Calculated properties

We ran r²SCAN+rVV10 on yttrium palladium sulfide (Y₈PdS₃) in P6₃mc and found that its E_form is -1.2 eV per atom. We ran r2SCAN meta-GGA on BaEu in P4/nmm and found that its average Bader volume of Ba is 55.0 Å³ and its average Bader volume of Eu is 54.1 Å³. We ran r²SCAN + spin-orbit coupling on RbNbOBr4 in C2 and found that its spin splitting of the valence band is 44 meV, its valence-band spin-splitting coefficient α is 0.56 eV Å and its conduction-electron spin splitting is 17 meV. When sodium strontium cadmium antimonide (NaSr₂Cd₂Sb₃) in Pnma is calculated with HSE06 hybrid DFT, the calculated band gap is 0.7 eV.